{"compound": "Mo(110) slab with a p(2×1) array of O adatoms in threefold-coordinated hollows (½ monolayer)", "system": "surface Mo atom (bonded to O and 10 Mo, and to F of the adsorbate; 1.1 Å below the adsorbate-free surface's top heavy atom) beside intact adsorbed HfF4, coverage 0.89 per nm²", "method": "PBEsol ΔSCF on r2SCAN+rVV10 geometries", "remark": "its lab check passed, but had no case like this", "core-level Mo 3d5/2 binding energy (from the Fermi level, calibrated to one measured line) [eV]": 228.10, "core-level Mo 3d5/2 binding-energy shift (relative to the substrate's own line) [eV]": 0.20}
{"compound": "(101)-oriented α-cristobalite SiO2 with a single-silanol surface concentration of 4.9 × 10¹⁴ cm⁻²", "system": "Mo atom (in Cl2HMoO2; bonded to 2 O and 2 Cl, and to O of the surface) of the adsorbed product of the step O-MoOCl3* + H2O → O-MoOCl2(OH)* + HCl (earlier: MoOCl4 binds at O-H and loses Cl as HCl), coverage 0.61 per nm²", "method": "r2SCAN ΔSCF on r2SCAN+rVV10 geometries", "remark": "its lab check passed, but had no case like this; its calibration, in a metal, may not carry over; the product may have lower forms; less sure, as electrons probably drifted into a level that the hole pulls down; functionals disagree widely; less sure for a transition metal in a compound", "core-level Mo 3d5/2 binding energy (from the vacuum level of the adsorbate-free surface, calibrated to one measured line) [eV]": 239.08}
{"compound": "fluorinated monoclinic HfO2(-111) surface (18.3 F/nm²)", "system": "Mo atom (bonded to 6 C) of intact adsorbed Mo(CO)6, coverage 0.76 per nm²", "method": "HSE06 ΔSCF on r2SCAN+rVV10 geometries", "remark": "its lab check passed, but had no case like this; the surface is metastable, as it has a lower form; its calibration, in a metal, may not carry over; a bond of the surface opens; less sure for a transition metal in a compound", "core-level Mo 3d5/2 binding energy (from the vacuum level of the adsorbate-free surface, calibrated to one measured line) [eV]": 234.77}